DFT results

| compound | symmetry | case | theory | result |
|---|---|---|---|---|
| CsBiHf2O6 | Pmc21 | compare: mixture | LDA against the same mixture | E(compound) − E(competing-phase mixture) in DFT-LDA 20 meV atom⁻¹ |
| Ti4Ni2Tl | I4/mmm | - | r2SCAN+rVV10 | V/N 15.6 A^3/atom |